Calculations on AlVC2 (space group P63mc) with PBEsol yield an E_form of 0.16 eV atom⁻¹.

Calculations on YScAl2O6 (space group No. 44) with SevenNet-l3i5 (machine-learned potential) yield an E_form of -3.23 eV atom⁻¹.

Calculations on high-temperature tetragonal NbPO5 with PW91 yield an E_form of -2.52 eV atom⁻¹.

With PBEsol, we obtain for TiNbAl6 (space group Cmmm) an E_form of -0.42 eV atom⁻¹.

In experiments on GaP (F-43m), the formation enthalpy is -0.529 eV/atom (cubic). With PET-OMAD-S (machine-learned potential), we obtain for zinc-blende GaP an E_form of -0.40 eV atom⁻¹.

In experiments on AlCl3 (C2/m), the formation enthalpy is -704.2 kJ/mol, or -1.825 eV/atom (298.15 K). With PBEsol+D3, we obtain for AlCl3 (space group No. 12) an E_form of -1.69 eV atom⁻¹.

Calculations on Ca3MgCl8 (space group No. 12) with PET-MAD-S 1.6+D3(BJ) (machine-learned potential) yield an E_form of -2.63 eV atom⁻¹.

Calculations on 1T-LiTiS2 (space group P-3m1) with PBEsol yield an E_form of -1.52 eV atom⁻¹.

With PBE+D3(BJ), we obtain for GaIn2P2As (space group No. 8) (remark: doubtful: it includes the strain energy of another functional's geometry) an E_form of -0.25 eV atom⁻¹.

With rev-vdW-DF2, we obtain for SnZnTeSe (space group No. 160) an E_form of -0.41 eV atom⁻¹.

Calculations on an ultrathin sheet of V2CO2 (space group No. 119) (1 layer) with LDA (remark: doubtful: it includes the strain energy of another functional's geometry) yield an E_form of -1.36 eV atom⁻¹.

Calculations on IrPdSi2 (space group No. 31) with PBE yield an E_form of -0.59 eV atom⁻¹.